Calculated properties

| compound | space group | system | measured | theory | remark | result |
|---|---|---|---|---|---|---|
| fcc Fe | Fm-3m | - | Young's modulus 120 GPa (austenite (fcc), 1185 K, dynamic technique), C44 77 GPa (fcc, 1428 K), ordered moment 0.7 μB (γ (fcc), for Fe, approximate, metastable γ-Fe at low temperature); Fe (Im-3m): shear modulus 83 GPa (298 K) | GGA-PBE | not the ground state | average band velocity magnitude at EF 3.761 10⁵ m/s; near-EF spin polarization 13.28 %; arithmetic mean of the Voigt and Reuss shear moduli 141.0 GPa; Young's modulus (Voigt–Reuss–Hill average) 346.1 GPa; elastic modulus C44 184.3 GPa; largest atomic spin magnetic moment 1.003 μB |
| In3Sn | Pmmn | - | - | LDA | - | average DOS within approximately ±0.2 eV of the Fermi level 0.511 states/eV per atom |
| Cd5HgS3Se3 | Cm | biaxially strained by +3% in the (001) plane | - | GGA-PBEsol | - | cell volume per atom 27.1 A^3/atom |
| Mn-Co compound MnCo | Pm-3m | biaxially strained by +1.5% in the (111) plane | - | GGA-PBEsol | - | cell parameter a 2.829 Å; volumetric mass density 8.352 g/cm³; average nearest-neighbor distance ⟨dNN⟩ 2.412 Å; distance from manganese to the closest atom in its first coordination shell 2.412 Å; longest center-to-vertex distance in the Mn coordination polyhedron 2.463 Å; ε⊥ (normal to the (111) plane) -0.850 % |
| NaBaHfBiO6 | F-43m | under uniaxial strain of -2.25% in the [110] direction | - | GGA-PBE | doubtful | hole eff. mass (directional harmonic avg.) 1.529 m₀ |
| Zr2CN | P4/mmm | - | - | PET-OMAD-S (machine-learned potential) | - | cell volume per atom 12.2 A^3/atom |
| ordered Ta5Ge1.5Si1.5 | Fmm2 | - | - | GGA-PBE | - | average DOS within approximately ±0.4 eV of the Fermi level 0.506 states/eV per atom |
| K2PtCl6-type Rb2WCl6 | - | biaxially strained by -3% in the (111) plane | - | revPBE | - | average DOS within approximately ±0.2 eV of the Fermi level 1.404 states/eV per atom |
| yttrium gallium aluminum nitride (YGaAlN3) | Imm2 | biaxially strained by +0.8% in the (001) plane | - | PET-OMat-S (machine-learned potential) | - | E_strain 1.830 meV per atom; direction-averaged in-plane stress σip (positive for tension) 3.227 GPa |
| cubic perovskite rubidium lead iodide | - | - | - | PBE+SOC | - | minimum optical phonon frequency ω_min at the Γ point (imaginary modes negative) -31.43 cm-1 |
| Ta-Mn-Al compound TaMnAl10 | P312 | - | - | LDA | - | average DOS within approximately ±0.4 eV of the Fermi level 0.266 states/eV per atom |
| ordered Ga0.5Al0.5N | P3m1 | biaxially strained by +3.6% in the (0001) plane | - | GGA-PBE | - | cell volume per atom 11.9 A^3/atom |
| zirconium tin platinum sulfide (Zr2SnPtS8) | C2/m | - | - | GGA-PBE | - | cell parameter a 12.28 Å; unit-cell parameter b 7.373 Å; cell length c 7.343 Å; volumetric mass density 4.479 g/cm³; average nearest-neighbor distance ⟨dNN⟩ 2.483 Å; lattice angle β of the conventional cell 122.9 ° |
| WMoS4 | P-6m2 | +0.5% uniaxial strain along [0001] | - | r²SCAN+D3(BJ) | - | cell parameter a 3.168 Å; cell length c 12.42 Å; volumetric mass density 6.275 g/cm³; average nearest-neighbor distance ⟨dNN⟩ 2.403 Å; distance from sulfur to the closest atom in its first coordination shell 2.401 Å; longest center-to-vertex distance in the S coordination polyhedron 2.405 Å |
| ordered W0.8Mo0.2C | Cm | at 10 GPa | - | GGA-PBEsol | - | cell volume per atom 10.0 A^3/atom |
| SnGe4Si | P3m1 | biaxially strained by -1.5% in the (11-20) plane | - | MACE-MPA-0 (machine-learned potential) | without LO-TO splitting | maximum zone-center phonon frequency (no LO-TO splitting) 337 cm-1 |
| beta-sodium disulfide | P6_3/mmc | - | - | GW (G₀W₀@PBE) | - | theoretical minimum direct band gap 2.957 eV |
| 8H-zinc sulfide | - | under uniaxial strain of -1% in the [0001] direction | - | GGA-PBE | - | E_strain 0.766 meV per atom; uniaxial tensile stress (negative in compression) -1.125 GPa |
| Ag2TaAsO6 | R-3 | - | - | MACE-MPA-0 (machine-learned potential) | - | bulk elastic modulus 181 GPa |
| cubic VFeSb | - | - | - | r²SCAN | without LO-TO splitting | maximum zone-center phonon frequency (no LO-TO splitting) 280 cm-1 |
| NiFe | C2/m | +1.5% biaxial strain in the (001) plane | - | GGA-PBEsol | - | longest center-to-vertex distance in the Fe coordination polyhedron 2.576 Å; ε⊥ (normal to the (001) plane) -1.464 % |
| lead ruthenium tantalum oxide (Pb2RuTaO6) | Fm-3m | at 4 GPa | - | GGA-PBEsol | - | magnetic moment per atom 0.09 μ_B/atom |
| γ-titanium aluminide | P4/mmm | fixed TiGa cell | - | GGA-PBEsol | without LO-TO splitting | maximum zone-center phonon frequency (no LO-TO splitting) 343 cm-1 |
| ordered Hf0.5Zr0.25Ti0.25S2 | P2/m | - | - | GLLB-SC | doubtful | electron effective mass m* 0.72 m₀ |